Computed values

Compound; System; Functional; Remark; Result
NH2/NH-terminated amorphous Si3N4 (4.3 NH2/nm², 4.3 NH/nm²); "reaction [C2H3O2]* + Ru(EtCp)2 → EtCp* + [C2H3O2]Ru(EtCp) (Ru(EtCp)2 = bis(ethylcyclopentadienyl)ruthenium) at a full inhibitor layer of acetic acid (bound by AcOH + NH2* → C2H3O2* + NH3; 4.3 per nm²), less one molecule per cell,, 1.16 nm² cell, gas at 10 Pa"; transition-state theory on HSE06-D3(BJ)//r²SCAN+rVV10; "not checked against measurements; from a constrained structure, not a true saddle; its edge-sharing tetrahedra may be unusually reactive; one patch of a glass that a learned potential made; the slab has a lower form; with estimated vibrations"; decadic logarithm of the rate coefficient in s⁻¹ for reaction out of the adsorbed state at 250 °C -39.4
a-SiO2 (4.1 OH/nm²); reaction O-H* + AlMe2(OiPr) → O-AlMe(OiPr)* + CH4 (AlMe2(OiPr) = isopropoxodimethylaluminium), 1.45 nm² cell, gas at 10 Pa; transition-state theory on rev-vdW-DF2//r²SCAN+rVV10; "this method missed its lab check on sticking probabilities; one patch of a glass that a learned potential made; the adsorbed and transition states count from slightly different forms of the surface; the slab has a lower form; with estimated vibrations"; decadic logarithm of the rate coefficient in s⁻¹ for reaction out of the adsorbed state at 250 °C 7.0
a-Al2O3 (7.2 OH/nm²); "reaction [C2H3O2]* + AlMe3 → Me* + [C2H3O2]AlMe2* (AlMe3 = trimethylaluminium) at a full inhibitor layer of acetic acid (bound by AcOH + OH* → C2H3O2* + H2O; 5.4 per nm²), less one molecule per cell,, 1.11 nm² cell, gas at 10 Pa"; transition-state theory on rev-vdW-DF2//r²SCAN+rVV10; "not checked against measurements; one patch of a glass that a learned potential made; the reference layer relaxed to a lower form; the slab has a lower form; with estimated vibrations"; decadic logarithm of the rate coefficient in s⁻¹ for reaction out of the adsorbed state at 250 °C -4.7
a-TiO2 (4.1 OH/nm²); reaction TiCl4 → TiCl3* + Cl*, 1.46 nm² cell, gas at 10 Pa; transition-state theory on rev-vdW-DF2//r²SCAN+rVV10; "this method missed its lab check on sticking probabilities; one patch of a glass that a learned potential made; the adsorbed molecule has a nearly broken bond; with estimated vibrations"; decadic logarithm of the rate coefficient in s⁻¹ for reaction out of the adsorbed state at 250 °C 8.7
native copper oxide modeled as Cu2O(100) with 5.6 bridging OH nm⁻²; "reaction HfCpCl3 → Hf(C5H5)Cl2* + Cl* (with one of the surface's OH pulled off it and onto the Hf, so that the unit has no bond to the surface; HfCpCl3 = trichloro(cyclopentadienyl)hafnium), 1.43 nm² cell, gas at 10 Pa"; transition-state theory on rev-vdW-DF2//r²SCAN+rVV10; "this method missed its lab check on sticking probabilities; an approximate top, which may be no true saddle; includes a rearrangement of the surface; with estimated vibrations"; decadic logarithm of the rate coefficient in s⁻¹ for reaction out of the adsorbed state at 250 °C 12.5
bare ruthenium(0001); "reaction CoCp(CO)2 → Co(C5H5)(CO)* + CO* (CoCp(CO)2 = dicarbonyl(cyclopentadienyl)cobalt) at a full inhibitor layer of butanethiol (bound by BuSH → C4H9S* + ½ H2; 5.7 per nm²), less one molecule per cell,, 1.57 nm² cell, gas at 10 Pa"; transition-state theory on rev-vdW-DF2//r²SCAN+rVV10; "not checked against measurements; from a constrained structure, not a true saddle; its electronic state is in doubt; the inhibitors move aside, over an unknown barrier; the top may be a constrained point on the way into the layer; with estimated vibrations"; decadic logarithm of the rate coefficient in s⁻¹ for reaction out of the adsorbed state at 250 °C -1.4
bare tungsten(110); "reaction [C2H3O2]* + Ta(NMe2)5 → NMe2* + [C2H3O2]Ta(NMe2)4* (Ta(NMe2)5 = pentakis(dimethylamido)tantalum) at a full inhibitor layer of acetic acid (bound by AcOH → C2H3O2* + ½ H2; 7.4 per nm²), 1.48 nm² cell, gas at 10 Pa"; transition-state theory on optB88-vdW//r²SCAN+rVV10; "not checked against measurements; a surface atom is drawn up, over an unknown barrier; from a constrained structure, not a true saddle; with estimated vibrations"; decadic logarithm of the rate coefficient in s⁻¹ for reaction out of the adsorbed state at 250 °C -64.5
a-HfO2 (6.7 OH/nm²); "reaction O-H* + Hf(NMe2)4 → O-Hf(NMe2)3* + HNMe2 (Hf(NMe2)4 = tetrakis(dimethylamido)hafnium) at a full inhibitor layer of bis(dimethylamino)dimethylsilane (bound by SiMe2(NMe2)2 + H* → SiC4H12N* + C2H7N; 1.7 per nm²), less one molecule per cell,, 1.19 nm² cell, gas at 10 Pa"; transition-state theory on HSE06-D3(BJ)//r²SCAN+rVV10; "not checked against measurements; one patch of a glass that a learned potential made; other bonds change too; with estimated vibrations"; "decadic logarithm of the rate coefficient in s⁻¹ for reaction out of the adsorbed state at 250 °C 10.5; log kb (base 10, backward reaction, s⁻¹) at 250 °C 11.9; decadic logarithm of the reaction probability per incident molecule at 250 °C 0.0"